First-principles data

formula, symmetry, case, method, result
TaNiGa, I4mm, -, r2SCAN, mean density of states in a window of roughly ±0.2 eV centred on EF 0.486 states/eV per atom; average electron speed at the Fermi level 4.978 10⁵ m/s
Sc3Te2Se2, C2/m, "(110) surface, 11.1 Å film", r2SCAN+rVV10, mean density of states in a window of roughly ±0.2 eV centred on EF 0.297 states/eV per atom
Fe₂Pd₆Cu(100) surface, Fmmm, 7.8 Å thick layer, r2SCAN, mean density of states in a window of roughly ±0.2 eV centred on EF 0.580 states/eV per atom; spin polarization P close to the Fermi level -40.82 %; largest single-site spin moment (m_max) 3.512 μB
ordered ScSe₀.₅S₀.₅(112̄0) surface, R3m, 7.3 Å thick layer, PBEsol, mean density of states in a window of roughly ±0.2 eV centred on EF 0.655 states/eV per atom